α-quartz SiO₂ [No. 154], O self-interstitial adjacent to a Hf-for-Si substitution, charge 0, atom: Hf with 5 O at 1.92 to 2.14 Å, part of the defect by r2SCAN ΔSCF (remark: such values missed their lab check, which had only other elements; the frozen core may make Hf's shifts 10 to 20% too large) → Hf 4f core-level binding energy shift relative to substitutional Hf on the Si site in charge state 0 0.15 eV, initial-state component of the Hf 4f XPS chemical shift, referenced to hafnium substituting for silicon in the 0 charge state 0.21 eV, Hf 4f XPS shift due to final-state effects (referenced to hafnium substituting for silicon in the 0 charge state) -0.06 eV
Br⁻ + MoCl₂Br⁺ ion-pair channel of gas-phase MoCl₂Br₂ under electron impact by CCSD(T)//ωB97X-D3(BJ) (remark: not checked against measurements; some of this molecule's thresholds have a large triples correction) → thermochemical onset at 0 K 8.36 eV
gas-phase reaction HF + Si(OH)3(Si(OH)3) → SiH(OH)3 + SiF(OH)3, second reactant: a molecular model of an oxygen vacancy, which is an Si-Si bond; surface modeled: silica by transition-state theory with Eckart tunneling on PBE0-D3(BJ)//ωB97X-D3(BJ) (remark: not checked against measurements) → log₁₀ of the rate coefficient in cm³ molecule⁻¹ s⁻¹ at 100 °C in the high-pressure limit -27.3, log₁₀ of the rate coefficient in cm³ molecule⁻¹ s⁻¹ at 200 °C in the high-pressure limit -24.4, log₁₀ of the rate coefficient in cm³ molecule⁻¹ s⁻¹ at 300 °C in the high-pressure limit -22.5, log₁₀ of the rate coefficient in cm³ molecule⁻¹ s⁻¹ at 400 °C in the high-pressure limit -21.2
gaseous Co(allyl)(CO)3, name: (allyl)tricarbonylcobalt by binary-encounter-Bethe (BEB) theory on Hartree-Fock orbitals with an ωB97M-V threshold (remark: not checked against measurements; its ionization threshold is unsure; Hartree-Fock's electronic state may differ from DFT's) → Maxwellian-averaged ionization rate coefficient at an electron temperature of 2 eV 6.2e-16 m³/s, Maxwellian-averaged ionization rate coefficient at an electron temperature of 3 eV 3.5e-15 m³/s, Maxwellian-averaged ionization rate coefficient at an electron temperature of 5 eV 1.9e-14 m³/s, Maxwellian-averaged ionization rate coefficient at an electron temperature of 10 eV 1e-13 m³/s
amorphous mixed oxide of indium, gallium and zinc in the atomic proportions 10:1:1, O atom (bonded to 3 In; 2.76 Å from the defect) at an O vacancy (charge +2; the missing O was bonded to 3 In and 1 Zn; nearest metals In at 2.5 Å, In at 2.5 Å, In at 2.6 Å, Zn at 2.7 Å and In at 3.3 Å) by HSE06 on r2SCAN geometries (remark: such values missed their lab check; a learned potential made the glass) → ¹⁷O quadrupolar coupling constant C_Q 5.55 MHz
β-Si3N4(0001) with 6.0 NH2 and 6.0 NH per nm², band of the scissor of NH2 bonded to Si (3 modes per cell) at the reacting site after the step N-H* + Hf(NMe2)4 → N-Hf(NMe2)3* + HNMe2, 1.5 nm² cell by r2SCAN+rVV10 (remark: such values missed their lab check in r2SCAN+rVV10; the product may have lower forms) → harmonic wave number of the lowest-energy mode in the band 1537 1/cm, maximum harmonic wavenumber among the band's modes 1558 1/cm
amorphous InGaO_x (In/Ga = 1/1), In atom (neighbours O at 2.03, 2.05, 2.13 and 2.17 Å; nearest metal Ga at 3.29 Å; 4.56 Å from the defect) at an O vacancy holding two H (charge +1; as H2; the missing O was bonded to 3 Ga; nearest metals Ga at 1.8 Å, Ga at 2.2 Å, Ga at 2.3 Å, Ga at 3.3 Å and In at 3.4 Å) by LAK on r2SCAN geometries (remark: a learned potential made the glass; it may ionize in a larger cell; this form is never the stable one in HSE06) → integrated s spin density within the atom's PAW sphere 0.002 electrons, l = 1 projected spin population in the atom's PAW augmentation sphere 0.000 electrons, l = 2 spin population in the atom's PAW augmentation sphere 0.000 electrons
vanadium on W's site beside O on Se's site in free-standing monolayer 2H-WSe2 by rev-vdW-DF2 (remark: not checked against measurements) → formation energy when neutral (from bcc V, O2 gas, bcc W and solid Se) -2.13 eV